{"formula": "MgO(100) (clean surface)", "case": "surface Mg atom (bonded to 5 O, and to O of the adsorbate; 0.1 Å above the adsorbate-free surface's top heavy atom; one of 2 alike) beside intact adsorbed MoO2Cl2, adsorbate coverage of 0.71 per nm²", "xc": "r2SCAN on r2SCAN+rVV10 geometries", "remark": "a bond of the surface opens", "Bader charge of Mg (ground state) [e]": 1.68, "Bader charge of Mg (with the core hole, counting its charge) [e]": 2.29}